| compound | symmetry | system | functional | remark | result |
|---|---|---|---|---|---|
| MgGaAlO4 | Imma | ε_[100] = -2.4%, uniaxial | DFT (PBEsol) | - | mean atomic volume 9.9 Å³ per atom |
| TaMoCN | P3m1 | - | DFT (PBEsol) | - | mean atomic volume 10.5 Å³ per atom |
| NbMo3 | P2/m | - | AM05 | - | calculated energy gap 0.00 eV |
| Ca6As2Cl3Br3 | Pmmm | (001) biaxial strain, ε = -3% | PET-OMat-S+D3(BJ) (machine-learned potential) | - | mean atomic volume 26.3 Å³ per atom |
| B2 HfCo | Pm-3m | - | DFT (PBEsol) | not the ground state | electronic density of states near the Fermi level (within about 0.2 eV) 1.073 states/eV per atom; average v_F 3.897 10⁵ m/s; electron spin polarization in an energy window around E_F -13.53 %; elastic modulus C11 220.2 GPa; elastic modulus C44 53.28 GPa |
| BaSrZr2O6 | Amm2 | - | hybrid DFT (HSE06) | - | calculated energy gap 4.82 eV |
| AlBNP | P3m1 | (0001) biaxial strain, ε = -3% | DFT (r2SCAN) | - | mean atomic volume 10.9 Å³ per atom |
| WNi | P4/mmm | +0.8% biaxial strain in the (001) plane | CHGNet 0.3.0 (machine-learned potential) | - | mean atomic volume 13.3 Å³ per atom |
| Al4AsSb3 | R3m | +1% biaxial strain in the (0001) plane | DFT (PBEsol) | - | unit-cell parameter a 4.313 Å; c-axis length 41.63 Å; volumetric mass density 4.071 g/cc; average nearest-neighbor distance 2.597 Å; minimum first-shell coordination distance d_min of Al 2.468 Å; d_max from Al to its first coordination shell 2.664 Å |
| Sr2MnReSb4 | I-4m2 | lattice parameters set to Sr2MnReBi4 values | DFT (LDA) | - | electronic density of states near the Fermi level (within about 0.2 eV) 0.536 states/eV per atom; electron spin polarization in an energy window around E_F -26.21 %; maximum local spin moment 3.023 μ_B |
| Zr4Nb2C3N3 | P-3m1 | +2.4% uniaxial strain along [11-20] | DFT (PBE) | - | electronic density of states near the Fermi level (within about 0.4 eV) 0.296 states/eV per atom |
| CuScO2 | P-6m2 | - | MACE-MPA-0 (machine-learned potential) | - | formation energy per atom -2.17 eV/atom |